Computed values

K2PbClF6 (Fm-3m), at 2 GPa by rev-vdW-DF2 → volume 20 Å³/atom